DFT results

compound, space group, system, theory, result
Sc4Ni2In5, P2/m, interstitial H, r²SCAN, binding energy of one added H atom 0.63 eV; volume that one added H atom takes up 2.8 Å³; change of the cell's net moment with one H atom added 0.00 μB
Mo2GaC MAX phase, -, H_i center, r²SCAN, binding energy of one added H atom -0.68 eV; volume that one added H atom takes up 3.3 Å³; change of the cell's net moment with one H atom added 0.00 μB
La2NiGa, P2_1/m, H_i center, r²SCAN, binding energy of one added H atom 0.83 eV; volume that one added H atom takes up 4.1 Å³; change of the cell's net moment with one H atom added 0.00 μB
FeGa, R-3m, H_i center, r²SCAN, binding energy of one added H atom -0.58 eV; volume that one added H atom takes up 2.1 Å³; change of the cell's net moment with one H atom added -0.84 μB; net moment lost on adding one H atom 0.84 μB
LaCu2Al3, P6/mmm, H_i center, r²SCAN, binding energy of one added H atom -0.21 eV; volume that one added H atom takes up 1.5 Å³; change of the cell's net moment with one H atom added 0.00 μB
NiZnGa, P4_2/mmc, H_i center, r²SCAN, binding energy of one added H atom -0.39 eV; volume that one added H atom takes up 2.3 Å³; change of the cell's net moment with one H atom added 0.00 μB
HfZrAs, Pnma, H_i center, r²SCAN, binding energy of one added H atom 0.74 eV; volume that one added H atom takes up 2.5 Å³; change of the cell's net moment with one H atom added 0.00 μB
Ni31Si12, P321, H_i center, r²SCAN, binding energy of one added H atom -0.32 eV; volume that one added H atom takes up 3.0 Å³; change of the cell's net moment with one H atom added 0.00 μB
zinc-blende GaBi, -, H_i center, r²SCAN+rVV10, binding energy of one added H atom -1.00 eV; volume that one added H atom takes up -4.3 Å³
YTa2N4, Cmcm, H_i center, r²SCAN, binding energy of one added H atom -0.80 eV; volume that one added H atom takes up 2.7 Å³; change of the cell's net moment with one H atom added 0.00 μB
Hf2Al4C5, R-3m, H_i center, r²SCAN, binding energy of one added H atom 0.15 eV; volume that one added H atom takes up 1.3 Å³; change of the cell's net moment with one H atom added 0.00 μB
LaIrAs, I41md, interstitial H, r²SCAN, binding energy of one added H atom 0.22 eV; volume that one added H atom takes up 1.4 Å³; change of the cell's net moment with one H atom added 0.00 μB